Within HSE06 on r2SCAN geometries, an O atom (bonded to 1 In, 1 Ga and 2 Zn at 2.00 to 2.15 Å) in low-density amorphous InGaZnO4 (5.53 g/cm³) (non-defective cell, melt-quench realization 5) (remark: such values missed their lab check; a learned potential made the glass) is found to have a C_Q(¹⁷O) of 2.63 MHz.